First-principles data

DFT (PBE) run on VTiO3 (R3c) finished: unit-cell edge length a = 5.020 Å, lattice constant c = 14.20 Å
r2SCAN+rVV10 run on HfSSe (C2/m), sheet, 1 layer finished: ionization energy = 6.13 eV
PET-OMat-S (machine-learned potential) run on AlGa2Ta(100) surface (I-4m2), t_film = 3.8 Å finished: surface energy per unit area = 1.58 J/m^2
AM05 run on TaMo2CrN4 (P3m1), neutral Ta-on-Cr antisite, 32-atom cell, from the pure elements (remark: doubtful: it includes the strain energy of another functional's geometry) finished: energy of formation = -0.95 eV